Simulation summary

amorphous 2:2:1 indium-gallium-zinc oxide, O atom (bonded to 1 In and 2 Ga at 1.85 to 2.18 Å), defect-free, quenched sample 3; r2SCAN with semicore states (remark: such values missed their lab check; a learned potential made the glass); C_Q(¹⁷O) 4.29 MHz